Calculated properties

| Crystal | Symmetry | Case | Method | Remark | Result | lab value |
|---|---|---|---|---|---|---|
| Rb2HgF4 | I4/mmm, tetragonal | - | DFT-LDA | - | atomic volume 19.2 Å^3/atom | - |
| BaO6BrCl | Cc | - | PBE+D3 | doubtful | electron band mass 1.77 m_0 | - |
| La2AuCoSb4 | P-4m2 | -1.5% biaxial strain in the (001) plane | DFT-LDA | - | atomic volume 23.8 Å^3/atom | - |
| AsNbSe2Te2 | P-6m2, hexagonal | - | PBE+D3(BJ) | - | E_form -0.34 eV atom⁻¹ | - |
| Hf3ZrV2 | Fd-3m, cubic | - | DFT (PBE) | - | cell length a 12.29 angstrom | - |
| Ca2HgSb | Fm-3m | - | DFT-LDA | - | atomic volume 25.3 Å^3/atom | - |
| TaN | I41md, tetragonal | +1% biaxial strain in the (001) plane | DFT (PBEsol) | - | electron band mass 0.48 m_0 | - |
| Mn2FePtZn4 | Pmmm | +1% uniaxial strain along [100] | DFT (PBEsol) | - | distance from platinum to the furthest atom in its first coordination sphere 2.731 angstrom; average Poisson strain -0.364 % | - |
| B2 NiAl | - | -1.5% biaxial strain in the (111) plane | rSCAN | - | theoretical bandgap 0.00 eV | unstrained NiAl (CsCl structure, Pm-3m): band gap 0 eV (metallic, no gap) |
| RbYOTe | Pmm2, orthorhombic | - | r2SCAN meta-GGA | - | atomic volume 33.7 Å^3/atom | - |
| Bi2AlFeO6 | Amm2, orthorhombic | - | DFT (PBE) | doubtful | harmonic mean of the directional hole effective masses 4.681 m_0 | - |
| SC16 AlAs | - | - | GFN1-xTB (tight binding) | - | isotropic shear modulus μ (Hill approximation) 35.25 GPa; E_VRH 89.94 GPa; energy relative to wurtzite 17.57 meV per atom; Poisson's ratio (Voigt–Reuss–Hill average) 0.276; empirically estimated Vickers hardness 5.323 GPa; polycrystalline longitudinal elastic wave velocity vl 5.107 km s⁻¹ | AlAs (F-43m): shear modulus 42.4 GPa, Young's modulus 116 GPa, longitudinal speed of sound 5.7 km/s (approximate, derived from GaAs/AlAs superlattice line frequencies with elastic model, along growth axis, Raman folded acoustic phonons); AlAs (zincblende, F-43m): Poisson's ratio 0.26, hardness 4.95 GPa |
| SrCaSn2O6 | P4/mmm, tetragonal | - | SevenNet-0 (machine-learned potential) | - | bulk modulus 143 GPa | - |
| Mg5Zn2O7 | C2/m, monoclinic | +4.5% uniaxial strain along [010], other dimensions held | r²SCAN+D4 | - | harmonic mean of the directional hole effective masses 2.157 m_0 | - |
| In2AlSb3 | P3m1, trigonal | - | MACE-MPA-0 (machine-learned potential) | - | bulk modulus 43 GPa | - |
| MoRe2O9 | P4/mmm | -2% biaxial strain in the (100) plane | DFT (PBEsol) | - | mean in-plane normal stress in the tension-positive convention -15.14 GPa | - |